DFT results

Nb₂Ni₂GeSi (P4mm), neutral helium interstitial defect, 24-atom cell, from the pure elements by DFT-PBEsol -> energy of formation 3.85 eV
Ba₂MgRuO₆ (Fm3̄m) by BEEF-vdW (remark: not the ground state) -> mean density of states in a window of roughly ±0.4 eV centred on E_F 0.377 states/eV per atom, spin polarisation near the Fermi level 73.27 %, maximum spin magnetic moment on a single atom 1.252 μB